compound  symmetry  functional  energy of formation [eV/atom]  experiment
WAlN2  P3m1  r²SCAN  -0.73  -
chalcopyrite ZnGeP2  I-42d  DFT-LDA  -0.21  formation enthalpy -96.7 kJ/mol